Simulation summary

compound; symmetry; case; theory; result
Hf2TiNi4Ge4; Immm, no. 71; -0.8% [010] uniaxial strain; r2SCAN; "longest distance from Ge to its first shell of neighbours 2.850 Å; mean transverse strain 0.214 %"
Ga6P2AsSb3; P3m1, no. 156; under biaxial strain of +1% in the (0001) plane; r2SCAN; strain normal to the (0001) plane -0.431 %